Simulation summary

Task: estimate the r2SCAN meta-GGA result for TaH2 (Fm-3m).
Answer: density 13.25 g/cm³ and states at Fermi level 0.35 per eV per atom